Formula & Case & Theory & Remark & C-H separation at the saddle point for the dissociating bond [Å] & Absolute value of the transition-state imaginary frequency, frozen slab [cm^-1] & Bader charge on the adsorbate in the transition state (net) [e] & Zero-point energy contribution to the forward activation barrier [eV] \\
\hline
the reaction Ru(EtCp)(dmpd)* → Ru(CH3C(CH)CHC(CH2)CH3)(EtCp)* + H* on Ru(0001) precovered with 10.1 H per nm² & 1.59 nm² cell, dmpd: 2,4-dimethylpentadienyl & rev-vdW-DF2 & the search may have missed a lower arrangement of the layer & 1.43 & 517 & -0.16 & -0.27 \\